Simulation summary

With DFT-r2SCAN, we obtain for Ni at the Σ3 (111)[1-10] STGB in bcc W (areal solute density 1.44 atoms/nm²) (remark: this method missed its lab check) an E_seg at the most stable site (reference: most stable site in bulk W, negative = bound) of -2.06 eV.